{"formula": "ScAl7O12", "sg": "Pc, No. 7", "case": "(010) facet", "xc": "r2SCAN", "specific surface energy [J m-2]": 2.06}
{"formula": "Ba6Al2Te3O18", "sg": "Immm, No. 71", "case": "(011) facet", "xc": "r2SCAN", "specific surface energy [J m-2]": 0.89}
{"formula": "Be2AlSbTe2", "sg": "Cc, No. 9", "case": "(33-1) facet", "xc": "r2SCAN+rVV10", "specific surface energy [J m-2]": 0.66}
{"formula": "MgRh2IrGaGe", "sg": "Pnma, No. 62", "case": "(213) facet", "xc": "r2SCAN", "specific surface energy [J m-2]": 1.30}
{"formula": "Mg4Mo6O15", "sg": "Fmm2, No. 42", "case": "(010) facet", "xc": "r2SCAN", "remark": "may be polar", "specific surface energy [J m-2]": 1.71}
{"formula": "SmRh2Ge2", "sg": "P4/nmm, No. 129", "case": "(103) facet", "xc": "r2SCAN", "specific surface energy [J m-2]": 1.33}
{"formula": "La2MnNbO6", "sg": "P21/c, No. 14", "case": "(101) facet", "xc": "r2SCAN", "specific surface energy [J m-2]": 1.02}
{"formula": "TiAl2", "sg": "Cmmm, No. 65", "case": "(100) facet", "xc": "r2SCAN", "specific surface energy [J m-2]": 1.70}
{"formula": "CdNiGe2O6", "sg": "C2/c", "case": "(010) surface", "xc": "r2SCAN", "specific surface energy [J m-2]": 0.82}
{"formula": "InGa3S5", "sg": "R32", "case": "(11-20) surface", "xc": "r2SCAN+rVV10", "specific surface energy [J m-2]": 0.27}
{"formula": "CoNi6N", "sg": "R-3, No. 148", "case": "(01-12) facet", "xc": "r2SCAN", "specific surface energy [J m-2]": 2.19}
{"formula": "SrSnAs2", "sg": "C2/c", "case": "(111) surface", "xc": "r2SCAN+rVV10", "specific surface energy [J m-2]": 0.64}
{"formula": "SrTi3O7", "sg": "Cm, No. 8", "case": "(010) facet", "xc": "r2SCAN", "specific surface energy [J m-2]": 0.97}
{"formula": "NaHf2N3", "sg": "P63/mmc, No. 194", "case": "(0001) facet", "xc": "r2SCAN", "remark": "perhaps lowered by a distortion", "specific surface energy [J m-2]": 1.87}
{"formula": "Ca3Al3NbSi2O14", "sg": "P321", "case": "(10-10) surface", "xc": "r2SCAN", "specific surface energy [J m-2]": 1.11}
{"formula": "PdPt2Ag12Au21", "sg": "Pmmm, No. 47", "case": "(001) facet", "xc": "RPBE", "specific surface energy [J m-2]": 0.63}